Computed values

r2SCAN predicts that a (201)-oriented surface of FeSi (C2/m) has a γ_surf of 1.91 J/m².
r2SCAN predicts that a (111)-oriented surface of Na2BeSiSe4 (C2/c) has a γ_surf of 0.18 J/m².
r2SCAN predicts that a (12-32)-oriented surface of Zr2BeB3 (R-3) has a γ_surf of 2.96 J/m².
r2SCAN predicts that a (213)-oriented surface of VAs2 (I4/mcm) has a γ_surf of 0.87 J/m².